First-principles data

| crystal | symmetry | system | theory | result | measured |
|---|---|---|---|---|---|
| PbCa₃Se₄ | Pm3̄m, cubic | - | hybrid DFT (HSE06) | theoretical minimum vertical gap between the valence and conduction bands 1.43 eV | - |
| Ni₃Ca₂O₈ | C2/m, monoclinic | - | hybrid DFT (HSE06) | theoretical band gap Eg 2.5 eV | - |
| Al₃FeMn₂ | C2/m, monoclinic | (010) facet | DFT (r2SCAN) | vacuum work function 4.6 eV | - |
| MgNi4O8 | R-3m | temperature: 300, mass of: O, mass: 32.0 | Boltzmann equation in r2SCAN+U, with O's mass set to 32 | mean fractional linewidth ⟨Γ/ω⟩ at T = 300 K from the phonon BTE (r2SCAN+U, one element assigned a different mass) 0.61 %; relative coherence contribution to the lattice thermal conductivity at 300 K (BTE, r2SCAN+U, mass of one element modified) 1.11 %; relative contribution of four-phonon processes to the scattering of heat-carrying modes at 300 K, from the r²SCAN+U Boltzmann transport equation with the atomic mass of one element modified 2.7 %; Λ50 at 300 K (phonon BTE, r2SCAN+U, mass of one element changed) 57.5 nm | - |
| Rb2BaOsO6 | R-3 | - | r2SCAN with the gap of HSE06, with independent particles | imaginary refractive index k of the film at 193 nm 0.00; thin-film refractive index (n) at λ = 193 nm 1.56 | - |
| antiperovskite Cr3GaN | Pm-3m | - | DFT-PBEsol | ΔHf -0.4 eV per atom | - |
| Sc6GeTe5 | C2/m | - | r2SCAN+rVV10 | second-largest principal plasma energy ħω_p as a fraction of the largest 0.93; flat-surface absorptance averaged over the solar spectrum 61 %; T_vis (daylight, 200 nm thick film) 0.00 %; LSPR quality factor −ε′/ε″ (λ = 555 nm) 0.00; 555 nm reflectivity 32 %; variation of reflectance R with polarisation at 555 nm 3 points | - |
| ZnCdHg₂S₄ | I4̄2m, tetragonal | - | r2SCAN+rVV10 | theoretical minimum vertical gap between the valence and conduction bands 0.74 eV | - |
| kesterite Cu2ZnSnSe4 | I-4 | - | hybrid DFT (HSE06) | theoretical minimum vertical gap between the valence and conduction bands 0.78 eV | band gap = 1.0 eV (direct) |
| SnIn₂ZnSr | I4mm, tetragonal | - | Ziman's formula (on r2SCAN's electron-phonon coupling, with PBEsol's spin-orbit correction) | temperature coefficient of the phonon-limited resistivity at 300 K (r2SCAN, with any spin-orbit correction) 0.342 % per K | - |
| Pt₂Sc₃ | I4/mmm, tetragonal | - | G₀W₀@r2SCAN | G0W0 quasiparticle lifetime of electrons 2 eV above the Fermi level 5.0 fs; G0W0 electron inelastic mean free path at 2 eV 1.1 nm; G0W0 electron inelastic mean free path at 5 eV 0.4 nm; inelastic lifetime τ of 2 eV holes in the G0W0 approximation 3.8 fs; inelastic mean free path (IMFP) of 2 eV holes from G₀W₀ 3.0 nm | - |
| β-GaO₂H | Pmn2₁, orthorhombic | (010) facet | DFT (r2SCAN) | E_vac − E_VBM 5.5 eV | - |
| Pd₆LiTe | I4/mmm, tetragonal | - | DFT-PBEsol | ρph(300 K) along the most conductive axis 9.51 micro-ohm cm; resistivity anisotropy ρ_max/ρ_min 1.12; ρph(77 K) from Ziman's resistivity formula 1.84 micro-ohm cm; phonon-limited TCR at 300 K 0.354 % per K; τ_Drude(300 K) 20.4 fs; ħω_p (PBEsol) 4.84 eV | - |
| Ag2HgSiSe2S2 | C2 | - | r2SCAN+rVV10 with independent particles and HSE06's gap | difference in optical absorption threshold between polarizations 0.30 eV; high-frequency dielectric constant ε∞ in the independent-particle approximation 7.21; maximum theoretical power conversion efficiency (PCE) of a solar absorber layer 500 nm thick 25.3 %; optical absorption coefficient α at 589 nm 4.68 per μm | - |
| Sb₄Te₂S | R3̄m, rhombohedral | - | r2SCAN+D4, with independent particles | imaginary refractive index k of the film at 193 nm 1.50; thin-film refractive index (n) at λ = 193 nm 0.87 | - |
| MnFe2Sn3 | Cmmm | - | DFT (r2SCAN) | bulk modulus B 67 GPa | - |